Computed values

Q: What does r2SCAN give for Sr3Y4O9 in R3?
A: The ε(0) is 16.0.

Task: estimate the r2SCAN result for Cs2TiBr6 (cesium titanium(IV) bromide) in Fm-3m, cubic.
Answer: ε(0) 6.8

Q: What does r2SCAN give for AgAl2IS3 in Cm, monoclinic?
A: The ε(0) is 7.0.

Task: estimate the PBEsol result for ClF2K in R-3m, rhombohedral.
Answer: ε(0) 6.1

Q: What does r2SCAN give for Ba3O7Sn2 in Cmmm, orthorhombic (+1% biaxial strain in the (001) plane)?
A: The ε(0) is 22.2.

Task: estimate the r2SCAN result for Na2InAlS4 in I-4.
Answer: ε(0) 7.2

Q: What does PBEsol give for AgB2CuS2Se2 in C2, monoclinic?
A: The ε(0) is 10.8.

Q: What does r2SCAN give for Cd3Se2Te3Zn2 in Imm2, orthorhombic (at 2 GPa) (remark: doubtful)?
A: The ε(0) is 10.1.